Simulation summary

GGA-PBEsol gives VAlO3 in R32, rhombohedral (+3% uniaxial strain along [11-20], other dimensions held) a total magnetic moment per atom of 0.40 μB/atom.
WC gives GaIn2 in P-3m1, trigonal an atomic volume of 23.9 Å3/atom.
GGA-PBE predicts that MgMnS2 in C2/m, monoclinic has a total magnetic moment per atom of 0.00 μB/atom.
PET-OMat-S (machine-learned potential) predicts that B20 manganese monogermanide has an atomic volume of 13.7 Å3/atom.